Calculated properties

At the PW6B95-D3(BJ)//ωB97X-D3(BJ) level, the gas-phase ligand exchange SiF4 + SiH(CH3)3 → SiHF3 + SiF(CH3)3 (remark: not checked against measurements) shows a H(TS) − H(separated reactants) at 298 K on the singlet (S = 0) surface of 133.9 kJ mol⁻¹.
According to PW6B95-D3(BJ)//ωB97X-D3(BJ) (ωB97X-V for some structures), the gas-phase reaction W(CH₃O)Cl₅ + CH₃OH → W(CH₃O)₂Cl₄ + HCl (remark: the same calculation in ωB97M-V missed its lab check on activation energies; part of the path wasn't followed, so the barrier may be higher) has a H(TS) − H(separated reactants) at 298 K on the singlet (S = 0) surface of 62.4 kJ mol⁻¹.